Calculated properties

According to r²SCAN, an O atom (bonded to 4 Zn; 2.71 Å from the defect) at interstitial H (charge +1; as a hydroxyl; nearest metals Zn at 2.4 Å, Zn at 2.5 Å, Zn at 2.5 Å, In at 2.8 Å and Zn at 2.9 Å) in amorphous In-Zn mixed oxide with a molar In-to-Zn ratio of 2:1 (remark: such values missed their lab check; a learned potential made the glass) has a ¹⁷O C_Q of 1.68 MHz and a ηQ of 0.14.

According to RPBE//r2SCAN+rVV10, the reaction Y* + 3 Hacnac(g) → Y vacancy holding 3 H + Y(acnac)3(g) (acnac = 4-iminopent-2-en-2-olate) at a top Y atom (originally bonded to 5 O) on bare bixbyite Y2O3(111) (1.94 nm² cell) (remark: r2SCAN+rVV10 missed its lab check on which materials etch) has a net reaction energy per atom removed of -0.48 eV.

At the HSE06 ΔSCF on r2SCAN+rVV10 geometries level, a surface Al atom (bonded to 3 O, and to P of the adsorbate; 0.2 Å above the adsorbate-free surface's top heavy atom) beside intact adsorbed PCl3 on bare (0001) surface of α-Al2O3 (adsorption density 0.73 nm⁻²) (remark: its lab check passed, but had no case like this; at best metastable, as a reacted form is lower) shows an EB(Al 2p3/2) − EB(substrate Al 2p3/2) of -0.18 eV.

According to HSE06-D3(BJ)//r2SCAN+rVV10, the reaction O-Sn(OMe)3* + H2O → O-Sn(OH)(OMe)2* + MeOH (co-reactant's ligand exchange; following O-H* + Sn(OMe)4 → O-Sn(OMe)3* + MeOH; the grafted Sn is bonded to two O and one OH of the surface) on hydroxylated β-Ga2O3(010) surface (5.8 terminal OH nm⁻², 5.8 bridging OH nm⁻²) (surface cell area 1.37 nm²) (remark: r2SCAN+rVV10 missed its lab check on barriers) has an energy barrier measured from the adsorbed state of 1.20 eV, a transition state energy with respect to the isolated reactants of 0.53 eV and a barrier for the back reaction of the adsorbed products of 0.94 eV.

At the r²SCAN level, an In atom (bonded to 5 O; 2.55 Å from the defect) at interstitial H (charge -1; as a hydroxyl; nearest metals Ga at 2.4 Å, Zn at 2.4 Å, In at 2.5 Å, In at 2.8 Å and Ga at 3.3 Å) in amorphous phase of InGaZnO4 (3 K/ps quench) (remark: not checked against measurements; a learned potential made the glass; it may ionize in a larger cell; metals trap two of the electrons, and in HSE06 such forms are almost never as stable as charge +1; includes a lasting rearrangement of the glass; without the cell's charged background, about 0.2 eV higher per unit of positive charge; with the core hole its sign may differ) shows an initial-state In 1s core-level binding energy shift relative to the In average in the defect-free film of 0.37 eV and an initial-state In 1s core-level binding energy shift relative to the same atom in the defect-free structure of -0.33 eV.

At the PBEsol ΔSCF on r2SCAN+rVV10 geometries level, a Cl atom (in Cl4Ta; bonded to Ta; accepting an H bond from O) of the adsorbed product of the step O-H* + TaCl5 → O-TaCl4* + HCl on hydroxylated monoclinic ZrO2(-111), with 4.5 bridging OH per nm² (coverage 0.75 per nm²) (remark: not checked against measurements; the product may have lower forms) shows a Cl 2p3/2 CLS relative to gas-phase TaCl5 (Cl bonded to Ta, averaged over 5 atoms) of -2.39 eV.

According to r2SCAN+rVV10 on r2SCAN geometries, the recoil ejection of NH3 from the surface of reconstructed NH2,NH-terminated amorphous Si3N4 after addition of HCl at 3.4 per nm² (1.16 nm² cell, 0 K, initial velocity along the outward normal given to the whole NH3 unit, which is anchored by 1 N-Si bond and whose N sits 2.00 Å below the top atom) (remark: not checked against measurements; a learned potential made the glass) has a frozen-fragment dissociation energy for loss of neutral NH3 of 3.77 eV.

According to PBE0-D3(BJ) on r2SCAN+rVV10 geometries, the reaction Si-O + HCl → Si-Cl + H-O of one molecule with one Si-O bond in amorphous HfSiO4 (mean over 3 typical bonds) (remark: the same calculation in r2SCAN+rVV10 missed its lab check on reaction energies; a learned potential made the glass; the search is unsure in glasses with a metal; many such bonds gave no path; at some sites the attacked bond doesn't fully break) has a ΔE_rxn (vs. free molecule + empty glass, negative = favourable) of 1.14 eV.

According to RPBE//r2SCAN+rVV10, the etch step (*Ge)GeF3 + HF(g) + H2O(g) → *GeH + GeF4(g) + H2O(g) (HF breaking the last Ge-Ge back bond, with H2O as the proton's relay; once the site has reacted with 2 HF) on Ge(111):H (1 H per top Ge) (1.25 nm² supercell) (remark: r2SCAN+rVV10 missed its lab check on barriers; a barrierless path may exist; a lower path may exist; may include the relief of strain in an etched pit; other bonds change too) has a transition-state energy relative to the adsorbed products of 1.14 eV.

At the r2SCAN + T-matrix and Boltzmann transport level, substitutional Ca on the C site (CaC) in 4H-carborundum (Ca_C(h) in 4H, charge state +3, 1 unpaired e⁻, off-center relaxation, phonon scattering by free carriers omitted, N = 1×10^20 cm^-3, orientationally averaged) (remark: this method missed its lab check on dopants that give free carriers; the defect's scattering is probably a little low; leaves out scattering by the defect's spin or reorientation; may not be converged in the phonon mesh; rough, as its electronic state depends on the k-points) shows a lattice thermal conductivity κL at 300 K including only the force-constant perturbation of the defect of 143 W m⁻¹ K⁻¹.

According to harmonic transition-state theory on RPBE//rev-vdW-DF2, HCOOH(ads) → HCO(ads) + OH(ads) on O-covered Mo(110), initial O coverage 6.2 atoms nm⁻² (1.12 nm² surface supercell) (remark: the layer rearranges into a higher form than its reference, and a lower one may exist) has a log₁₀ of the forward rate constant kf (s⁻¹) at 200 °C of 10.3, a log₁₀ of the forward rate constant kf (s⁻¹) at 300 °C of 10.9, a log₁₀ of the forward rate constant kf (s⁻¹) at 400 °C of 11.2 and a lg(k_rev/s⁻¹) at 300 °C, site-normalised, unit coverages of 0.3.

According to HSE, substitutional Os on the Hf site (OsHf) in monoclinic hafnium dioxide (P2_1/c, #14) (charge +3, spin 1/2, about C1 symmetry, nucleus: O with 1 Os at 1.96 Å and 2 Hf at 2.14 to 2.16 Å, 1.96 Å from the atom with the most spin) has a Fermi contact hyperfine coupling a_iso of ¹⁷O of -1.45 MHz, an anisotropic ¹⁷O hyperfine coupling constant b (A∥ = a + 2b) of -6.18 MHz, a CQ(¹⁷O) of -7.08 MHz, a quadrupolar asymmetry parameter ηQ of 0.25, an integrated spin magnetization in the atom's Voronoi volume of 0.021 electrons and a p-projected spin magnetization within the atom's PAW sphere of 0.011 electrons.

According to GGA-PBEsol, substitutional Mn_Cu at the coincidence boundary between θ-CuAl2 (001) with Al termination and TiN (001) (one impurity atom per 0.72 nm², near-coincidence match of 1:4 surface cells, in-plane rotation 0°, misfit accommodated by straining TiN 0.3% and 0.3%) (remark: not checked against measurements; an idealized interface, with no sites tried inside the TiN) has an energy change on moving the solute from a substitutional site in bulk CuAl2 to the most stable segregation site of -0.53 eV.

At the LC-ωPBE-D3(BJ)/SMD//B3LYP-D4 with no outer waters level, Pb(C2H3O2)(H2O)3+ + C2H3O2- = Pb(C2H3O2)2(H2O) + 2 H2O (in aqueous solution) (ligand, in any protonation state: acetate) (remark: the same calculation in ωB97M-V/SMD missed its lab check; the method's mean absolute error on like measurements is 10.4 log units) shows a log10 K_assoc at T = 25 °C of 7.3.

At the HSE06-D3(BJ) on r2SCAN+rVV10 geometries level, a bilayer of GaSe-type GaInSe2 (Se-Ga-In-Se from the bottom) on SnSe2 in AbC CaaC stacking (anion positions in capital letters, lowest plane first, strained to remove the lattice mismatch) (remark: not checked against measurements) shows a change in electrostatic potential from the bottom vacuum to the top vacuum of -256.3 mV.

At the r2SCAN on r2SCAN+rVV10 geometries level, the reaction Si-O + HBr → Si-Br + H-O of one molecule with one Si-O bond in ordinary-density a-SiO2 constructed with a bond-switching algorithm (one typical bond, r = 1.6 Å, θ(Si–O–Si) = 155°, nearest neighbors of attacked Si: 4 O, of leaving O: 2 Si) (remark: the same calculation in r2SCAN+rVV10 missed its lab check on reaction energies; the glass is a bond-switching model; the attacked bond doesn't fully break) shows a ΔE_rxn (vs. free molecule + empty glass, negative = favourable) of 1.76 eV.

At the ωB97M-V with measured sublimation enthalpies level, the reaction Rh(hfac)(CO)2(g) + 10 H2O(g) → Rh(s) + 7 CO2(g) + 15/2 H2(g) + 6 HF(g) (hfac: hexafluoroacetylacetonate) (remark: this method missed its lab check) shows a reaction enthalpy at 298 K of -0.82 eV.

At the harmonic transition-state theory on rev-vdW-DF2 level, the reaction Al(C2H5)2(dmap)* → Al(C2H5)2* + dmap* on Al-terminated θ-CuAl2(001) (dmap: 1-dimethylamino-2-propoxide) (remark: this method missed its lab check on barriers; no saddle, and the path may rise further) shows a log₁₀ of the forward rate constant kf (s⁻¹) at 200 °C of 7.1, a log₁₀ of the forward rate constant kf (s⁻¹) at 300 °C of 8.2, a log₁₀ of the forward rate constant kf (s⁻¹) at 400 °C of 9.1, a lg(k_rev/s⁻¹) at 300 °C, site-normalised, unit coverages of 9.6 and a log10 of the reactive sticking coefficient at 300 °C of 0.0.

According to HSE, Cd on In's site next to P on In's site in zinc-blende InP (F-43m) (in its lowest form at each charge) has a V_rel (q = 0) of -11.6 Å3, a lower bound over defect orientations of the formation energy change per unit tensile biaxial strain in the (001) plane, defect charge 0 of 39 meV/%, a (dE_f/dε_∥)_max over orientations, (001) biaxial strain, tension positive, q = 0 of 54 meV/%, a dE_f/dε for uniaxial stress ∥ [110] (ε > 0 in tension, q = 0, min. over orientations) of -8 meV/% and a strain sensitivity of the defect formation energy under [110] uniaxial tensile stress, signed maximum over orientations (q = 0) of 55 meV/%.

According to HSE, a defect pair of substitutional F on the O site and substitutional Ta on the Hf site (FO–TaHf) in ordered Hf0.5Zr0.5O2 (Pc, #7) (polar orthorhombic phase, Hf and Zr in alternate (001) planes, charge -1, spin 1/2, on the O site with 2 Hf and 2 Zr at a mean 2.19 Å, about C1 symmetry, nucleus: O with 2 Zr at 2.04 to 2.21 Å and 1 Hf at 2.11 Å, 3.56 Å from the atom with the most spin) (remark: this charge is never the stable one) has a ¹⁷O A-tensor eigenvalue of smallest magnitude of -6.04 MHz, a ¹⁷O A-tensor eigenvalue of intermediate magnitude of -6.54 MHz, a ¹⁷O HFC principal value Aii (greatest in magnitude) of -14.5 MHz and a core spin-polarisation contribution to A_iso(¹⁷O) of 1.58 MHz.

At the r²SCAN level, one helium atom introduced into the amorphous Ti35Al15N50 structure (in one cell, at the most stable site, with nearby atoms N 2.35, N 2.42, Al 2.46, Ti 2.48, N 2.50, N 2.50, N 2.56, N 2.59, Ti 2.59, Al 2.61, N 2.64, Ti 2.67, Ti 3.02, Ti 3.08 Å away) (remark: a learned potential made the glass) shows a helium vibrational wavenumber in the fixed host (lowest of three modes) of 375 1/cm, a middle of the three He normal-mode frequencies in a rigid host of 421 1/cm and a frequency of the highest of three localized He vibrations with the host held fixed of 526 1/cm.

At the r2SCAN with HSE06 band edges level, substitutional C on the Al site (CAl) in luzonite Ga0.75Al0.25As (atomically ordered alloy) (remark: a charge may not be stable; this method missed its lab check on levels) shows a zero-phonon line (ZPL) for hole capture at q = 0 of 1.15 eV, a lattice reorganization energy λ (h⁺ capture, initial q = 0) of 0.14 eV, a mean phonon energy Eph for capture of a hole by the 0 charge state of 23 meV, a Huang–Rhys factor S (lower bound, hole capture, q = 0) of 5.8, a crossing-point barrier for nonradiative multiphonon hole capture by the center in charge state 0 of 1.91 eV and a photoluminescence linewidth at 300 K for recombination of a valence-band hole with the defect in charge state 0 of 0.20 eV.

According to r²SCAN, V_O + F near the Si4O5N2/Si(001) interface (in the silicon, 0.6 Å away from interface 2) (remark: one site in one model; a nearby site is lower; a lower state of another sort isn't counted; not checked against measurements) has a passivation reaction energy referenced to molecular F2 (EF at Si mid-gap, negative = exothermic) of -3.64 eV and a reaction energy for passivation by HF with release of 1/2 H2 (EF at Si mid-gap, negative = exothermic) of -0.83 eV.

At the r2SCAN-D4/SMD//B3LYP-D4 level, Si-N bond breaking in silicon nitride (modeled by the cluster Si(OH)3-NHSi(OH)3) by an aqueous F⁻/NH4⁺ etchant (1 M pre-complexed etchant, +3 explicit H2O, associative route) (remark: this method missed its lab check) shows a ΔG of the product complex vs. separated reactants (25 °C) of -35.0 kJ mol⁻¹.

According to HSE, interstitial Pt in rutile MgF2 (P42/mnm) (remark: a lower state may be missing; spin-orbit coupling matters here, and is left out; less sure for a partly filled d or f shell; the carriers may be the host's own; a charge may not be stable; the host's gap may be too narrow; this method missed its lab check) has a (4+/3+) charge transition level above the VBM of 1.18 eV and a (4+/3+) charge transition level below the CBM of 8.28 eV.

According to PBEsol on r2SCAN+rVV10 geometries, a slab model of the monoclinic ZrO2 (001) surface (P21/c, free-standing, 6 cation layers) (2×1 cell with bare faces: 1 Ce substituted for Zr, 54 Å² cell, dopant layer = 2nd cation layer from the surface) (remark: not checked against measurements) has a ΔE_sol per Ce, C1 CeO2 → m-ZrO2 of 0.191 eV per Ce and a ΔE_vac(doped) − ΔE_vac(undoped) with ΔE_vac taken as dopant-side face minus far face of 0.07 eV.

According to rev-vdW-DF2, an ordered monolayer of C6H6O (R-OH → RO* + H*, R = phenyl, H* on a surface anion) on pristine (110) surface of rutile TiO2 (coverage 2.61 molecules nm⁻², 1 per surface cell) (remark: this kind of calculation missed its lab check; sensitive to the slab's thickness; such tilts were far too large) has a chain tilt with respect to the substrate normal of 55 degrees.

According to RPBE on r2SCAN geometries, Fe migration by the vacancy mechanism in Ni2Si (Pnma) (on Ni's site, paired with a vacancy of Ni, axes b < a < c) (remark: not checked against measurements; activation energies built on it missed their lab check) has an activation energy for migration in the [010] direction of 1.07 eV, an upper estimate of the hopping barrier for two-dimensional migration within the (100) plane of 1.37 eV, an upper bound on the migration barrier for three-dimensional diffusion of 1.67 eV and a highest saddle-point energy for solute jumps, relative to the most stable solute–vacancy pair of 1.07 eV.

According to binary-encounter-Bethe (BEB) theory on G0W0 levels//ωB97X-D3(BJ), gaseous Si(vinyl)4 (name: tetravinylsilane) (remark: this method missed its lab check) has a peak total electron-impact ionisation cross-section of 24.6 Å².

According to dielectric-dependent range-separated hybrid r2SCAN, CH at the S site of a free-standing CdI2-type (1T) ZrS2 monolayer (remark: the defect holds the carrier little better than the perfect sheet does; such values missed their lab check) has a (2+/1+) charge transition level above the VBM of 0.04 eV, a (2+/1+) charge transition level below the CBM of 2.82 eV and a defect level ε(+2/+1) with respect to the vacuum level of -7.46 eV.

According to r²SCAN, interstitial O next to interstitial O in hexagonal La2O3 (P-3m1) (charge -2, on the O site with 6 La at 2.73 Å) has a La Bader charge (one atom, 0.8 Å from the defect center) of 2.09 e, an O Bader charge (one atom, 1.6 Å from the defect center) of -1.35 e, a q_Bader(O) for one atom 2.4 Å from the defect center (lower of 2 distinct values at this distance) of -1.34 e, an O QTAIM charge (single atom, 2.4 Å from the defect centre, higher-valued of 2 site types there) of -0.76 e, an O Bader charge (one atom, 2.9 Å from the defect center) of -1.35 e and an O Bader charge (one atom, 3.0 Å from the defect center) of -1.35 e.

According to rev-vdW-DF2, the band of the Ge-H stretch of GeH bonded to Ge and two Si (one mode per cell) at the reacting site before the step O-H* + MoO2Cl2 → O-MoO2Cl* + HCl on Si0.5Ge0.5(100) dimer row with OH on Si and H on Ge in every dimer, alternating side to side (1.2 nm² supercell) (remark: one random arrangement of the alloy) has an average length of the stretching bonds of 1.559 angstrom.